Simulation summary

We ran GAM on orthorhombic Ta-Ru compound Ta5Ru in Cmmm, #65 (under +1.5% shear between [010] and [100]) and found that its density of states N(E) averaged over approximately EF ± 0.2 eV is 0.839 states/eV per atom, its E_strain is 1.453 meV atom⁻¹ and its shear stress component is 1.761 GPa.
When trigonal WTa2S2Se4 in P3m1, #156 is calculated with rev-vdW-DF2, the density of states N(E) averaged over approximately EF ± 0.2 eV is 0.561 states/eV per atom.
We ran HSE06 on orthorhombic Ta-Mo-Au-Al compound TaMoAuAl5 in Pmm2, #25 (under biaxial strain of +1% in the (100) plane, other dimensions fixed) and found that its density of states N(E) averaged over approximately EF ± 0.2 eV is 0.229 states/eV per atom, its E_strain is 3.181 meV atom⁻¹ and its average in-plane stress (σxx + σyy)/2 (tensile > 0) is 3.180 GPa.
When cubic barium hafnium niobium oxide (Ba2HfNbO6) in Fm-3m, #225 (biaxial ε∥ = +3%, (111) plane) is calculated with MS2, the density of states N(E) averaged over approximately EF ± 0.2 eV is 0.251 states/eV per atom.
When Zr2RuGe2 in P4/mbm (-0.5% uniaxial strain along [110]) is calculated with r²SCAN, the density of states N(E) averaged over approximately EF ± 0.2 eV is 0.305 states/eV per atom, the E_strain is 0.368 meV atom⁻¹ and the axial stress under uniaxial loading (tensile positive) is -1.342 GPa.
We ran HSE06 on monoclinic Mo-Co compound Mo5Co in C2/m, #12 and found that its density of states N(E) averaged over approximately EF ± 0.2 eV is 0.612 states/eV per atom.
When tetragonal W-Ru-Al compound WRu5Al4 in P4/mmm, #123 is calculated with LAK, the density of states N(E) averaged over approximately EF ± 0.2 eV is 0.678 states/eV per atom.
We ran PBEsol on rhombohedral barium titanium phosphide (BaTiP2) in R-3m, #166 and found that its density of states N(E) averaged over approximately EF ± 0.2 eV is 0.285 states/eV per atom, its mean Fermi velocity ⟨vF⟩ is 4.996 10⁵ m/s, its VRH shear modulus G is 39.91 GPa, its E_Hill is 102.0 GPa, its elastic constant C11 is 118.1 GPa and its elastic constant C12 is 37.26 GPa.
We ran HSE06 on Pd7Pb in Fm-3m (on the lattice of Ag7Pb) and found that its density of states N(E) averaged over approximately EF ± 0.2 eV is 0.935 states/eV per atom, its elastic constant C11 is 43.18 GPa, its elastic constant C12 is 43.11 GPa and its elastic constant C44 is 21.58 GPa.
When tetragonal Ru-Ir compound RuIr8 in I4/mmm, #139 is calculated with PBEsol, the density of states N(E) averaged over approximately EF ± 0.2 eV is 0.830 states/eV per atom.
We ran HSE06 on trigonal Mn6CN2 in P-31m, #162 (pressure: 15 GPa) and found that its density of states N(E) averaged over approximately EF ± 0.2 eV is 0.331 states/eV per atom, its spin polarization around the Fermi energy is -24.68 % and its maximum atom-resolved spin moment is 3.137 μ_B.
We ran LDA on trigonal Hf2VS2Se4 in P-3m1, #164 (-1.6% uniaxial deformation along [0001]) and found that its density of states N(E) averaged over approximately EF ± 0.2 eV is 0.281 states/eV per atom, its spin polarization around the Fermi energy is 63.37 % and its maximum atom-resolved spin moment is 1.140 μ_B.
When tetragonal chromium ruthenium zinc nitride (CrRu2ZnN) in P4/mmm, #123 is calculated with LDA, the density of states N(E) averaged over approximately EF ± 0.2 eV is 0.788 states/eV per atom, the spin polarization around the Fermi energy is 27.27 % and the maximum atom-resolved spin moment is 1.578 μ_B.
We ran HISS on orthorhombic scandium tin selenide (Sc4SnSe3) in Cmmm, #65 and found that its density of states N(E) averaged over approximately EF ± 0.2 eV is 0.292 states/eV per atom, its VRH shear modulus G is 51.85 GPa, its E_Hill is 128.6 GPa, its Poisson's ratio (Hill) is 0.240, its aggregate compressional wave velocity VP is 5.407 km/s and its aggregate shear-wave velocity VS is 3.164 km/s.
We ran HSE06+D3(BJ) on monoclinic In2Sb2S3Te3 in P2/m, #10 (under +3.6% shear between [100] and [010]) and found that its density of states N(E) averaged over approximately EF ± 0.2 eV is 0.167 states/eV per atom.
We ran rev-vdW-DF2 on rhombohedral hafnium niobium tungsten carbide (Hf2Nb2WC5) in R3m, #160 and found that its density of states N(E) averaged over approximately EF ± 0.2 eV is 0.269 states/eV per atom.
When triclinic cadmium gallium silicide (Cd8GaSi) in P1, #1 (using the In8GaSi cell parameters) is calculated with HSE06, the density of states N(E) averaged over approximately EF ± 0.2 eV is 0.334 states/eV per atom.
We ran mBEEF on orthorhombic Sc2Cu2Al2InSn in Cmmm, #65 (biaxial ε∥ = +0.75%, (100) plane) and found that its density of states N(E) averaged over approximately EF ± 0.2 eV is 0.434 states/eV per atom.
We ran r2SCAN+rVV10 on rhombohedral CrP2Se6 in R3, #146 (biaxial ε∥ = +3%, (0001) plane) and found that its density of states N(E) averaged over approximately EF ± 0.2 eV is 0.501 states/eV per atom, its spin polarization around the Fermi energy is 90.13 %, its maximum atom-resolved spin moment is 2.941 μ_B, its E_strain is 11.37 meV atom⁻¹ and its average in-plane stress (σxx + σyy)/2 (tensile > 0) is 2.363 GPa.
We ran v2-sregTM on CaCoNiGe2 in P42/mmc and found that its density of states N(E) averaged over approximately EF ± 0.2 eV is 0.466 states/eV per atom, its spin polarization around the Fermi energy is 23.57 % and its maximum atom-resolved spin moment is 0.865 μ_B.
We ran PBEsol on cubic rhodium germanide (RhGe2) in Fm-3m, #225 and found that its density of states N(E) averaged over approximately EF ± 0.2 eV is 0.407 states/eV per atom, its mean Fermi velocity ⟨vF⟩ is 7.414 10⁵ m/s, its VRH shear modulus G is 19.62 GPa, its E_Hill is 56.26 GPa, its elastic constant C11 is 164.5 GPa and its elastic constant C12 is 130.7 GPa.
When α-tantalum hemicarbide in P-3m1, #164 (biaxial ε∥ = -1.5%, (10-10) plane) is calculated with LDA, the density of states N(E) averaged over approximately EF ± 0.2 eV is 0.254 states/eV per atom.
When tetragonal Ru-Co-Al compound RuCo5Al4 in P4/mmm, #123 (pressure: 5 GPa) is calculated with PBEsol+SOC, the density of states N(E) averaged over approximately EF ± 0.2 eV is 0.692 states/eV per atom, the maximum atom-resolved spin moment is 0.711 μ_B and the largest single-atom μ_orb (magnitude) is 0.026 μ_B.
When orthorhombic tantalum chromium boride (TaCr2B4) in Immm, #71 is calculated with r2SCAN-L, the density of states N(E) averaged over approximately EF ± 0.2 eV is 0.705 states/eV per atom.
When gamma-molybdenum monocarbide in P-6m2, #187 (under +5.4% shear between [0001] and [11-20]) is calculated with LDA, the density of states N(E) averaged over approximately EF ± 0.2 eV is 0.219 states/eV per atom, the mean Fermi velocity ⟨vF⟩ is 5.689 10⁵ m/s, the E_strain is 25.98 meV atom⁻¹ and the shear stress component is 15.22 GPa.
We ran BEEF-vdW on monoclinic Ba-Pt-Ni compound Ba4PtNi in C2/m, #12 (using the Ba4PtPd cell parameters) and found that its density of states N(E) averaged over approximately EF ± 0.2 eV is 0.541 states/eV per atom.
We ran rSCAN on tetragonal Zr-Ni-In compound ZrNi2In5 in I4/mmm, #139 and found that its density of states N(E) averaged over approximately EF ± 0.2 eV is 0.360 states/eV per atom.
When orthorhombic copper indium selenide (Cu3InSe6) in Cmmm, #65 is calculated with BEEF-vdW, the density of states N(E) averaged over approximately EF ± 0.2 eV is 0.752 states/eV per atom.
We ran rVV10 on ZrPt2Se3Te3 in P3m1 and found that its density of states N(E) averaged over approximately EF ± 0.2 eV is 0.284 states/eV per atom, its VRH shear modulus G is 26.54 GPa, its E_Hill is 66.77 GPa, its elastic constant C11 is 118.5 GPa, its elastic constant C12 is 35.45 GPa and its elastic constant C13 is 27.42 GPa.
When orthorhombic Pd-Rh-Cu compound Pd2Rh2Cu in Cmcm, #63 (using the Ni2Pd2Cu cell parameters) is calculated with HSE06, the density of states N(E) averaged over approximately EF ± 0.2 eV is 0.930 states/eV per atom.
When PbSiGe2 in Pmm2 (-1.5% biaxial strain in the (001) plane) is calculated with HSE06, the density of states N(E) averaged over approximately EF ± 0.2 eV is 0.030 states/eV per atom, the E_strain is 4.125 meV atom⁻¹ and the average in-plane stress (σxx + σyy)/2 (tensile > 0) is -1.718 GPa.
When tetragonal magnesium rhodium phosphide (MgRh5P) in P4/mmm, #123 (using the MgPt5P cell parameters) is calculated with LAK, the density of states N(E) averaged over approximately EF ± 0.2 eV is 0.875 states/eV per atom.